Computed values

a shorted capacitor of wurtzite AlN (0001) between Ru(0001) electrodes, 8 cation planes thick, hcp Ru strained to fit the film, abrupt single-domain model, with 1/3 N removed for each outermost cation at its top interface, polarized away from the top interface by TASK on r2SCAN+rVV10 geometries (remark: not checked against measurements) => E<sub>⊥</sub> in the film (normal to the film plane, negative if opposing P) 4.8 MV/cm
gaseous cyclopentanone by G0W0@ωB97X-D3(BJ)//ωB97X-D3(BJ) => ionisation energy of occupied level 7, counted from the highest, degenerate levels grouped 14.3 eV, ionisation energy of occupied level 8, counted from the highest, degenerate levels grouped 14.8 eV, ionisation energy of occupied level 9, counted from the highest, degenerate levels grouped 15.1 eV, ionisation energy of occupied level 10, counted from the highest, degenerate levels grouped 16.3 eV, ionisation energy of occupied level 11, counted from the highest, degenerate levels grouped 16.9 eV, ionisation energy of occupied level 12, counted from the highest, degenerate levels grouped 18.0 eV
N_O near the a-HfO<sub>2</sub>/a-InGaZn<sub>4</sub>O<sub>7</sub> interface, 5.5 Å into the amorphous HfO2 from interface 2, at a site bonded to 4 Hf by HSE06 (remark: one site in one model; one charge is only metastable; includes a wider rearrangement of the stack; not converged with the cell's size; this method missed its lab check; includes rebonding) => configuration-coordinate difference ΔQ between the +1 and 0 charge states 29.7 amu^½ Å
an O vacancy with added OH near the interface of SiO2 on Si0.75Ge0.25(001) strained to Si, 0.3 Å into the Si0.75Ge0.25 from interface 1 by r2SCAN (remark: one site in one model; one charge is only metastable; a lower structure may be missing; the same calculation in HSE06 missed its lab check) => +1/-1 trap level above the Si<sub>0.75</sub>Ge<sub>0.25</sub> valence band edge 0.81 eV
Mo (space group Im-3m), randomly distributed substitutional Re on Mo sites, 6.0 per 100 lattice sites by PBEsol => RMS atomic displacement from lattice sites 0.01 Å, largest principal lattice strain in any cell vs. the perfect crystal at the same volume (±2 points) 0.2 %
HfO2 (space group Pca21), C on O's site next to La on Hf's site, charge -1, at a 4-fold site of O, C1 symmetry, local vibrational mode: the only one, an asymmetric Hf-C-Hf stretch by RPBE at r2SCAN's lattice (remark: its lab check passed, but had no case like this) => harmonic vibrational frequency 870 cm^-1
Si(100)-(2×1):F with F–Si–Si–F dimers, surface Si atom (bonded to F and 2 Si, and to C of the adsorbate; 1.4 Å below the adsorbate-free surface's top heavy atom) beside reacted HCOOH (inserted into a surface Si-Si bond), coverage 0.85 per nm² by r2SCAN ΔSCF on r2SCAN+rVV10 geometries (remark: other products may be lower) => BE(Si 2p3/2) relative to E<sub>vac</sub> of the surface prior to adsorption (single-line experimental calibration) 106.93 eV, binding energy offset of the silicon 2p3/2 photoemission peak from the substrate's own peak 1.39 eV, Si 2p3/2 initial-state shift vs. the substrate line 0.72 eV, Si 2p3/2 final-state shift vs. the substrate line 0.67 eV
gaseous PtCp(OH), name: (cyclopentadienyl)(hydroxo)platinum by binary-encounter-Bethe (BEB) theory on G0W0 levels//ωB97X-D3(BJ) (remark: not checked against measurements) => total ionization cross section at an incident electron energy of 70 eV 21.4 Å², total ionization cross section at an incident electron energy of 100 eV 20.9 Å², total ionization cross section at an incident electron energy of 200 eV 16.8 Å², total ionization cross section at an incident electron energy of 500 eV 9.98 Å², total ionization cross section at an incident electron energy of 1000 eV 6.08 Å²
TDMAZ adsorbate on the otherwise clean Cu(100) surface, coverage 0.99 per nm², intact by vdW-DF2 (remark: the same calculation in r2SCAN+rVV10 missed its lab check) => adsorption energy, defined as E(adsorbate/surface) − E(surface) − E(free adsorbate) -1.06 eV
crystalline BaF<sub>2</sub> (space group Fm-3m), etch reaction BaF2(s) + TMEDA(g) → BaF2(TMEDA)(g) (TMEDA = tetramethylethylenediamine) by r2SCAN+rVV10 => overall reaction energy per atom removed 2.79 eV
ordered Ga<sub>0.875</sub>Al<sub>0.125</sub>As (space group F-43m), chromium replacing aluminum, an ordered alloy by r2SCAN => r<sub>min</sub>(Cr–As), charge state q = +1 2.41 Å, distance of the Cr atom from the lattice site, charge +1 0.03 Å, r<sub>min</sub>(Cr–As), charge state q = 0 2.45 Å, distance of the Cr atom from the lattice site, charge 0 0.03 Å, r<sub>min</sub>(Cr–As), charge state q = -1 2.46 Å, distance of the Cr atom from the lattice site, charge -1 0.01 Å
an O vacancy with added 2 H near the interface of amorphous Al2O3 on amorphous SiO2, 1.7 Å into the amorphous SiO2 from interface 1 by HISS (remark: one site in one model; the passivant doesn't stay bonded at the defect; includes a wider rearrangement of the stack; an unsure charge correction; the same calculation in HSE06 missed its lab check) => ε(+4/+2) − E<sub>VBM</sub>, a-Al<sub>2</sub>O<sub>3</sub> 2.20 eV
amorphous In-Ga-Zn oxide (In:Ga:Zn = 5:1:6), Ga atom (bonded to 5 O; 3.39 Å from the defect) at an O vacancy holding one H (charge -1; as H on metal; the missing O was bonded to 2 In and 2 Zn; nearest metals Zn at 1.8 Å, In at 1.9 Å, In at 1.9 Å, Zn at 2.5 Å and Zn at 3.1 Å) by LAK on r2SCAN geometries (remark: such values missed their lab check; a learned potential made the glass; the structure isn't a minimum in HSE06; metals trap two of the electrons, and in HSE06 such forms are almost never as stable as charge +1) => ⁷¹Ga quadrupole coupling constant (C_Q) -26.5 MHz
orthorhombic (Pca2_1) Hf<sub>0.5</sub>Zr<sub>0.5</sub>O<sub>2</sub>(001) ferroelectric capacitor with W(110) electrodes at zero bias, 8 cation planes thick, ordered alloy, bcc W strained to fit the film, abrupt single-domain model, polarization counted from cubic fluorite, with Zr in place of all the outermost cations at its top interface, polarized away from the top interface by LDA on r2SCAN+rVV10 geometries (remark: the same calculation in HSE06 missed its lab check) => electron barrier height for polarization directed away from the interface 1.30 eV, conduction-band offset from the electrode Fermi level (P toward the interface) 1.70 eV, Schottky barrier for holes Φ<sub>Bp</sub> (P away from the contact) 2.70 eV, hole Schottky barrier height with polarization pointing toward the interface 2.30 eV
HfB<sub>2</sub> (space group P6/mmm), AlB2-type structure, in tension along [2-1-10], other stresses relaxed by r2SCAN (remark: past the first instability in r2SCAN) => transverse strain ε_[0001] under an applied tensile strain of 12.5% -3.0 %, transverse strain ε_[0001] under an applied tensile strain of 15% -3.3 %, transverse strain ε_[0001] under an applied tensile strain of 17.5% -3.7 %, transverse strain ε_[0001] under an applied tensile strain of 20% -4.0 %, transverse strain ε_[0001] under an applied tensile strain of 22.5% -4.2 %, transverse strain ε_[0001] under an applied tensile strain of 25% -4.5 %
monoclinic (P21/c) HfO2 with Sr on 6.25% of the cation sites and compensating vacancies on 3.12% of the O sites, clamped to the polar phase's (001) plane at 0% biaxial strain, in its own lowest orientation, one quasi-random Hf30Sr2O62 cell by HSE06 on r2SCAN+rVV10 geometries (remark: not checked against measurements) => energy of the highest filled state with respect to the polar Pca2_1 film's, with the anions as the alignment reference 0.08 eV, anion-aligned conduction band edge, with the polar Pca21 film's conduction band edge as zero -0.09 eV
4H-SiC (space group P6<sub>3</sub>mc), fluorine interstitial defect adjacent to sulfur replacing carbon, in its lowest form at each charge by DD-r2SCAN (remark: not checked against measurements) => trap level E<sub>t</sub> − E<sub>v</sub> (+1/0) 2.91 eV, linear pressure coefficient of ε(+1/0) − E<sub>VBM</sub> 2 meV/GPa, pressure coefficient of the energy separation from the (+1/0) level up to the CBM 1 meV/GPa
α-cristobalite SiO2(101) with 4.9 OCH3 per nm², etch step (*O)3Si(OCH3) + HF(g) + HF(g) → (*O)3SiF + CH3OH(g) + HF(g) (HF replacing OCH3, with a second HF as the proton's relay), 1.63 nm² cell by HSE06-D3(BJ)//r2SCAN+rVV10 => computed E<sub>gap</sub> (thin slab, incl. surface states, before reaction) 6.95 eV, highest occupied orbital energy of the initial slab on the absolute vacuum scale -7.59 eV, lowest unoccupied level of the slab relative to the vacuum level before reaction -0.64 eV, computed HOMO–LUMO gap of the thin slab after the step (including surface states, any gaseous product removed) 7.07 eV, highest occupied eigenvalue of the reacted slab, referenced to the vacuum level, with no gas-phase products present -7.67 eV, lowest unoccupied orbital energy ε<sub>LUMO</sub> of the slab relative to E<sub>vac</sub> (post-step, any volatile product removed) -0.60 eV
surface dissociation step CHC(CH)N* + * → CHCCH* + N* on Co/Si-terminated CoSi<sub>2</sub>(110) by optB88-vdW//rev-vdW-DF2 (remark: the same calculation in rev-vdW-DF2 missed its lab check; the surface itself rearranges) => activation energy from the adsorbed reactant 1.68 eV
orthorhombic antipolar ZrO<sub>2</sub> (space group No. 61, Pbca) containing calcium on 6.25% of its cation sites and charge-balancing oxygen vacancies on 3.12% of its O sites, clamped to the polar phase's (111) plane at +2% biaxial strain, in its own lowest orientation, one quasi-random Zr30Ca2O62 cell by r2SCAN+rVV10 => effective coordination number (ECN) of Ca 6.2, mean bond length around Ca 2.361 Å, effective coordination number (ECN) of Zr 6.5, mean bond length around Zr 2.150 Å, effective coordination number (ECN) of O 3.3, mean bond length around O 2.154 Å
wurtzite GaN (space group P63mc), Be on Ga's site next to interstitial F, charge -1, Cs symmetry, atom: the defect's Be, with 1 F and 3 N as neighbours by r2SCAN => largest principal self-force constant with all other atoms frozen 16.9 eV/Å², on-site IFC (intermediate axis, other atoms fixed) 9.74 eV/Å², minimum principal value of the onsite force-constant tensor Φ<sub>ii</sub> (all other atoms clamped) 9.00 eV/Å²
gas-phase ion-pair formation e⁻ + Hf(NMe2)3(O2CH) → Hf(NMe2)3⁺ + O2CH⁻ + e⁻ by PBE0-D3(BJ)//ωB97X-D3(BJ) (remark: not checked against measurements) => thermodynamic energy threshold E<sub>thr</sub> at 0 K 7.59 eV
TiRu (space group Pm-3m), tantalum diffusing by the vacancy mechanism, starting from Ta on Ru's site and a vacancy of Ru, whose lowest pair has Ta moved to Ti's site by RPBE on r2SCAN geometries (remark: not checked against measurements; an upper bound; activation energies built on it missed their lab check) => 3D migration barrier 3.63 eV, highest saddle-point energy for solute jumps, relative to the most stable solute–vacancy pair 1.88 eV
cubic Y2O3 (space group Ia-3), Zn on Y's site, charge 0, spin 1/2, on the Y site with 6 O at a mean 2.28 Å, about C1 symmetry by PBEsol on HSE06 geometries (remark: a lower, rearranged state exists) => total oxygen spin population 1.02 electrons, total yttrium spin population -0.02 electrons, total zinc spin population 0.00 electrons